Simulation summary

At the r2SCAN meta-GGA level, In1 Nd1 Zn1 (P6_3/mmc) shows a calculated density of 7.34 g cm⁻³, a ΔE vs. competing phases of -18 meV per atom and a density of states at the Fermi level of 0.47 per eV per atom.
At the r²SCAN+rVV10 level, Bi1 Ca3 O1 (Pm-3m) (no spin) shows a calculated density of 5.12 g cm⁻³, a cohesive energy per atom of 4.15 eV/atom and a density of states at the Fermi level of 0.537 per eV per atom.
According to r2SCAN meta-GGA, Ag2 Au8 In1 (C2/m) has a calculated density of 16.17 g cm⁻³, a ΔE vs. competing phases of 8 meV per atom, a cohesive energy per atom of 3.29 eV/atom and a density of states at the Fermi level of 0.27 per eV per atom.
According to r²SCAN+rVV10, Pt3 Se4 (R-3m) has a calculated density of 10.67 g cm⁻³, a ΔE vs. competing phases of 24 meV per atom, a cohesive energy per atom of 4.52 eV/atom and a density of states at the Fermi level of 0.31 per eV per atom.